Simulation summary

vdW-DF2 predicts that As(S) (site 2 of 4) in HfSn₃S₈ (P2/m, No. 10) (dopant: As, 12.5%) (remark: doubtful) has a total spin moment m_s of the cell of 0.000 μB and a maximum atom-resolved spin moment of 0.000 μB.

LDA predicts that Bi substituting for Ge in β-Ge3N4 (P63/m) (1 in 12) (remark: doubtful) has a total spin moment m_s of the cell of 0.478 μB and a maximum atom-resolved spin moment of 0.068 μB.

r2SCAN+D3(BJ) predicts that Hg(Ga) in Ga₂AlN₃ (Imm2, No. 44) (1 out of 10) has a total spin moment m_s of the cell of 1 μB and a maximum atom-resolved spin moment of 0.188 μB.

PBEsol gives Ti(Fe) in rhombohedral BiFeO₃ (1 out of 6) (remark: doubtful: the moment doesn't fit the electron count, so bands are partly filled on this k-mesh) a total spin moment m_s of the cell of 4.378 μB and a maximum atom-resolved spin moment of 3.650 μB.

PBE+D3 predicts that v(Ga)× (site 3 of 5) in Ga₅Al₃As₈ (P3m1, No. 156) (48-atom simulation cell) (remark: doubtful: the moment doesn't fit the electron count, so bands are partly filled on this k-mesh) has a total spin moment m_s of the cell of 0.599 μB and a maximum atom-resolved spin moment of 0.132 μB.

PW91 gives C(N) (next to 3 Si) in Ge₃Si₃N₈ (R3, No. 146) (1 out of 16) a total spin moment m_s of the cell of 1 μB and a maximum atom-resolved spin moment of 0.627 μB.

PBE gives Al(As)× in Al₄SbAs₃ (P-43m, No. 215) (32-atom simulation cell) (remark: doubtful: the moment doesn't fit the electron count, so bands are partly filled on this k-mesh) a total spin moment m_s of the cell of 1.555 μB and a maximum atom-resolved spin moment of 0.110 μB.

PBE predicts that S(P) in B₂PN (P-4m2, No. 115) (dopant: S, 12.5%) (remark: doubtful) has a total spin moment m_s of the cell of 0.153 μB and a maximum atom-resolved spin moment of 0.003 μB.

PBE+U predicts that Ti(Al) (6-fold site) in GaAlO₃ (Cm, No. 8) (1 out of 6) has a total spin moment m_s of the cell of 1 μB and a maximum atom-resolved spin moment of 0.886 μB.

PBEsol predicts that Au(Mg) in spinel MgRh₂O₄ (1 out of 8) (remark: doubtful: the moment doesn't fit the electron count, so bands are partly filled on this k-mesh) has a total spin moment m_s of the cell of 0.560 μB and a maximum atom-resolved spin moment of 0.045 μB.

PBEsol predicts that v(Zn)× (site 3 of 3) in MgZn₃O₄ (Cm, No. 8) (32-atom supercell at -2.4% (11-20) epitaxial strain) (remark: doubtful: the moment doesn't fit the electron count, so bands are partly filled on this k-mesh) has a total spin moment m_s of the cell of 1.444 μB and a maximum atom-resolved spin moment of 0.321 μB.

RPBE predicts that v(La)× in LaYAl₂O₆ (R32, No. 155) (40-atom simulation cell) has a total spin moment m_s of the cell of 2.998 μB and a maximum atom-resolved spin moment of 0.364 μB.

HSE06 predicts that Sn(As) in CaMg₂As₂ (P-3m1, No. 164) (1 out of 12) (remark: doubtful) has a total spin moment m_s of the cell of 0.500 μB and a maximum atom-resolved spin moment of 0.116 μB.

LDA predicts that N(O) (site 1 of 3) in Ta₂O₅ (Cmmm, No. 65) (dopant: N, 20%) has a total spin moment m_s of the cell of 1 μB and a maximum atom-resolved spin moment of 0.764 μB.

PBE predicts that a neutral Cs vacancy in CsSb2S4 (P-1) (28-atom cell) has a total spin moment m_s of the cell of 0.999 μB and a maximum atom-resolved spin moment of 0.271 μB.

PBE gives v(H)× (next to 1 Fe) in SrMg₂FeH₈ (P-3m1, No. 164) (36-atom simulation cell) a total spin moment m_s of the cell of 1 μB and a maximum atom-resolved spin moment of 0.530 μB.

PBEsol gives Hg(Ga) (6-fold site) in In₂Ga₂GeO₈ (P1, No. 1) (1 out of 4) a total spin moment m_s of the cell of 0.999 μB and a maximum atom-resolved spin moment of 0.215 μB.

r2SCAN gives Nb(Sn) (next to 3 S and 3 Se) in Sn₄S₅Se₃ (R3m, No. 160) (1 out of 8) a total spin moment m_s of the cell of 0.999 μB and a maximum atom-resolved spin moment of 0.594 μB.

r2SCAN predicts that a neutral Li vacancy in Li2Mn3NbO8 (C2/m) (28-atom cell) has a total spin moment m_s of the cell of 7 μB and a maximum atom-resolved spin moment of 3.315 μB.

PBE gives Sc substituting for Ti (site 2 of 2) in MgMnTi2O6 (R3) (1 in 8) a total spin moment m_s of the cell of 19 μB and a maximum atom-resolved spin moment of 4.137 μB.

PBE+D3(BJ) gives v(Ga)× (next to 1 Ga and 3 S) in InGaSSe (P3m1, No. 156) (32-atom simulation cell) (remark: doubtful) a total spin moment m_s of the cell of 0.333 μB and a maximum atom-resolved spin moment of 0.021 μB.

PBE predicts that S(Mo)× in WMoS₂Se₂ (P-6m2, No. 187) (24-atom simulation cell) (remark: doubtful: the moment doesn't fit the electron count, so bands are partly filled on this k-mesh) has a total spin moment m_s of the cell of 0.612 μB and a maximum atom-resolved spin moment of 0.210 μB.

rev-vdW-DF2 gives C substituting for N in BN (Fmm2) (under +0.75% of biaxial strain in the (010) plane, 1 in 12) a total spin moment m_s of the cell of 0.999 μB and a maximum atom-resolved spin moment of 0.273 μB.

PBE predicts that v(As)× in Al₂AsSb (R3m, No. 160) (28-atom simulation cell) (remark: doubtful: the moment doesn't fit the electron count, so bands are partly filled on this k-mesh) has a total spin moment m_s of the cell of 0.528 μB and a maximum atom-resolved spin moment of 0.031 μB.